DFT results

uncovered Mo(110) surface, reaction WCl4* → WCl3* + Cl* (further dissociation; following WCl5 → WCl4* + Cl*; the grafted W is bonded to four Mo of the surface), in-plane supercell area 1.12 nm² / RPBE//r2SCAN+rVV10 (remark: not checked against measurements; other bonds change too) / reverse barrier: 0.63 eV
clean GaAs(110) surface, surface As atom (bonded to H and 3 Ga; 0.4 Å below the adsorbate-free surface's top heavy atom) beside reacted HBr (split into Br (on Ga) and H (on As)), areal coverage of 0.74 per square nanometer / r2SCAN on r2SCAN+rVV10 geometries (remark: other products may be lower) / Bader charge of As (ground state): -0.32 e / Bader charge of As (with the core hole, counting its charge): -0.42 e
CH2CC adsorbed on Ni(111) / optB88-vdW//rev-vdW-DF2 (remark: the same calculation in rev-vdW-DF2 missed its lab check) / formation energy (against CH4(g) and H2(g)): 3.72 eV
amorphous SiO2 with 4.1 OH per nm², band of the O-H stretch of OH bonded to Si (2 modes per cell) at the reacting site after the step O-H* + O-HfCl3* → (O)2HfCl2* + HCl (earlier: HfCl4 binds at O-H and loses Cl as HCl), 1.5 nm² cell / rev-vdW-DF2 (remark: such values missed their lab check in r2SCAN+rVV10; one small patch, and a learned potential made the glass; the product may have lower forms) / harmonic wavenumber (intensity-weighted mean): 3698 cm-1
pseudomorphic Os film on TiN(111), with the next N layer fully replaced by O / r2SCAN+rVV10 (remark: this method missed its lab check on wetting; an idealized termination) / energy per atom to add monolayer 1 from the unstrained bulk metal (negative if it wets): 3.61 eV / energy per atom to add monolayer 2 from the unstrained bulk metal: -0.35 eV / energy per atom to add monolayer 3 from the unstrained bulk metal: 0.35 eV / change in surface energy from the first monolayer, against the bulk metal: 7.49 J/m² / binding energy per atom of the first monolayer against free atoms (positive if bound): 4.95 eV
hydrogenated amorphous silicon, with 10% H (modelled as H12Si108), one CO molecule, at one cell's bottleneck, in a ring of 16 Si atoms, centred 1.37 Å from the nearest atom of the undisturbed glass, closest contact C to H 1.89 Å / r2SCAN+rVV10 (remark: not checked against measurements; a learned potential made the glass; for the intact gas, which may also react with the glass) / barrier to permeation (highest point of the easiest path through the glass, relative to the free gas): 1.51 eV / barrier to diffusion (highest point of the easiest path through the glass, relative to the lowest site): 1.46 eV / zero-point correction to the barrier to permeation: 0.05 eV
gas-phase dissociative electron attachment e⁻ + nPrSH → CH2CH2SH + CH3⁻, parent molecule: 1-propanethiol / CCSD(T)//ωB97X-D3(BJ) (remark: not checked against measurements) / thermochemical threshold energy at 0 K: 3.68 eV
MgO in Fm-3m, interstitial H next to interstitial H, charge -1, spin 1/2, about D2h symmetry, nucleus: Mg with 2 H at 1.76 Å and 4 O at 2.03 to 2.14 Å, 1.76 Å from the atom with the most spin, mean of 2 alike / hybrid DFT (HSE06) (remark: this charge is never the stable one) / net spin on the atom (in its Voronoi cell): 0.006 electrons / net s spin on the atom (in its PAW sphere): -0.003 electrons / net p spin on the atom (in its PAW sphere): 0.001 electrons / net d spin on the atom (in its PAW sphere): 0.006 electrons
the reactant complex of the gas-phase reaction MoF6 + cyclo[NHSiH2NHSiH2] → Mo(cyclo[NSiH2NHSiH2])F5 + HF, singlet; second reactant: a molecular model of a silazane ring of two Si; surface modeled: silicon nitride / ωB97X-D3(BJ) / H-F distance (bond that the reaction forms): 2.12 Å / H-F Mayer bond order (bond that the reaction forms): 0.00
Ge–Ge bond cleavage in the SiGe cluster model Ge(SiH3)2(OH)-GeH3 by HF2⁻ in aqueous solution, direct reaction in 1 M etchant without forming an adduct, 3 extra explicit solvent waters / LC-ωPBE-D3(BJ)/SMD//B3LYP-D4 (remark: this method missed its lab check) / Gibbs energy of the reactant complex relative to the separated reactants (25 °C): 21.7 kJ/mol / Gibbs energy of the first transition state relative to the separated reactants (Ge-F forms and Ge-Ge breaks, 25 °C): 145.0 kJ/mol / Gibbs energy of the first intermediate relative to the separated reactants (with the bond broken and a new group on the center, 25 °C): 138.8 kJ/mol / Gibbs energy of the second transition state relative to the separated reactants (Ge-F forms and 2 H transfers, 25 °C): 156.8 kJ/mol / Gibbs energy of the second intermediate relative to the separated reactants (with the bond broken and a new group on the center, 25 °C): 150.3 kJ/mol / Gibbs energy of the product complex relative to the separated reactants (25 °C): 18.2 kJ/mol
fluorinated monoclinic ZrO2(001), with 7.5 bridging F per nm², after adsorbing 7.5 HF per nm², 1.07 nm² cell / r2SCAN+rVV10 (remark: a rebuilt layer, which a real surface needn't reach) / mean Bader charge (added F bonded to 1 Zr): -0.74 e / mean F-Zr bond length (added F bonded to 1 Zr): 1.996 Å
the reaction cyclo[CCH(O)CH2CH2CHCH]* + O* → cyclo[CCH(O)CH2CHCHCH]* + OH* on Ru(10-11) / optB88-vdW//rev-vdW-DF2 (remark: not checked against measurements) / reaction energy (each species adsorbed separately): 0.16 eV
surface reaction SiHN(CH3)2_ads → SiN(CH3)2_ads + H_ads on single-crystal W(110) / rev-vdW-DF2 (remark: this method missed its lab check) / activation barrier from the adsorbed reactant: 0.05 eV
surface reaction Zn(C2H5)F_ads → Zn(C2H5)_ads + F_ads on single-crystal Ir(111) / harmonic transition-state theory on r2SCAN+rVV10//rev-vdW-DF2 (remark: the same calculation in rev-vdW-DF2 missed its lab check on barriers; no saddle was found on the path) / log10 of the forward rate constant in s⁻¹ (200 °C): 10.2 / log10 of the forward rate constant in s⁻¹ (300 °C): 10.8 / log10 of the forward rate constant in s⁻¹ (400 °C): 11.2 / log10 of the reaction probability per collision from the gas (300 °C): 0.0
reaction W(N(CH3)2)2* → W(N(CH3)2)* + N(CH3)2* on Si-terminated tetragonal WSi2(112) / optB88-vdW//rev-vdW-DF2 (remark: the same calculation in rev-vdW-DF2 missed its lab check) / activation barrier from the adsorbed reactant: 0.37 eV
anatase TiO2 co-doped with 1 Al substituting for Ti and 1 interstitial H per 8 formula units, lowest-energy configuration found, relaxed to zero stress, space group P1, parent anatase axes with a ≤ b, single domain at 0 K and constant strain / DFT (PBEsol) (remark: the same calculation in r2SCAN+rVV10 missed its lab check) / mean static permittivity: 43.6 / static permittivity along a: 49.8 / static permittivity along b: 55.9 / static permittivity along c: 25.0